{"formula": "Ge6Si5C3", "sg": "No. 8", "case": "neutral vacant Si site (site 5 of 5), 28-atom host supercell", "xc": "DFT (PBEsol)", "near-Fermi-level density of states (DOS, window half-width ≈ 0.4 eV) [states/eV per atom]": 0.159}
{"formula": "VCrPd6 intermetallic", "sg": "No. 123", "case": "neutral Cr antisite on the Pd site (next to 4 Cr and 8 Pd), 32-atom host supercell", "xc": "HSE06 hybrid DFT", "near-Fermi-level density of states (DOS, window half-width ≈ 0.4 eV) [states/eV per atom]": 0.552, "spin polarisation of the electronic states near the Fermi level [%]": 27.88, "total spin moment per cell [μ_B]": 26.55, "maximum local spin moment [μ_B]": 3.729}
{"formula": "Cu3SbS4", "sg": "Pmn21", "case": "Mg substituting for Cu (site 1 of 2), 1 in 12", "xc": "optPBE-vdW", "near-Fermi-level density of states (DOS, window half-width ≈ 0.4 eV) [states/eV per atom]": 0.340}
{"formula": "Al5N4As", "sg": "No. 8", "case": "neutral vacant N site (site 1 of 2), 30-atom host supercell", "xc": "HSE06 hybrid DFT", "near-Fermi-level density of states (DOS, window half-width ≈ 0.4 eV) [states/eV per atom]": 0.070}
{"formula": "Ni5GeSi", "sg": "No. 123", "xc": "MS-PBEl", "near-Fermi-level density of states (DOS, window half-width ≈ 0.4 eV) [states/eV per atom]": 0.480}
{"formula": "Hf5Si3 (hafnium silicide)", "sg": "No. 193", "case": "Fe-on-Si substitution, 8.33% Fe substitution", "xc": "DFT (PBEsol)", "near-Fermi-level density of states (DOS, window half-width ≈ 0.4 eV) [states/eV per atom]": 0.601, "spin polarisation of the electronic states near the Fermi level [%]": -0.58, "total spin moment per cell [μ_B]": 0.621, "maximum local spin moment [μ_B]": 0.624}
{"formula": "Li2MgIn intermetallic", "sg": "No. 225", "xc": "r2SCAN-L", "near-Fermi-level density of states (DOS, window half-width ≈ 0.4 eV) [states/eV per atom]": 0.296}
{"formula": "SrLaY2Co", "sg": "P4/mmm", "xc": "WC", "near-Fermi-level density of states (DOS, window half-width ≈ 0.4 eV) [states/eV per atom]": 1.212}
{"formula": "Hf4Bi5Sb3 (hafnium bismuth antimonide)", "sg": "No. 42", "xc": "r2SCAN meta-GGA", "remark": "doubtful", "near-Fermi-level density of states (DOS, window half-width ≈ 0.4 eV) [states/eV per atom]": 0.337}
{"formula": "L12 Ir3Ta", "sg": "No. 221", "case": "Ag-on-Ir substitution, site fraction 1/24", "xc": "rev-vdW-DF2", "near-Fermi-level density of states (DOS, window half-width ≈ 0.4 eV) [states/eV per atom]": 0.410}
{"formula": "Sc3NbPd12", "sg": "P4/mmm", "case": "neutral Pd-on-Sc antisite (site 1 of 2), 32-atom cell", "xc": "r2SCAN meta-GGA", "near-Fermi-level density of states (DOS, window half-width ≈ 0.4 eV) [states/eV per atom]": 0.484}
{"formula": "Ti2PtAl3 intermetallic", "sg": "No. 65", "case": "neutral vacant Pt site, 36-atom host supercell", "xc": "DFT (PBEsol)", "near-Fermi-level density of states (DOS, window half-width ≈ 0.4 eV) [states/eV per atom]": 0.694}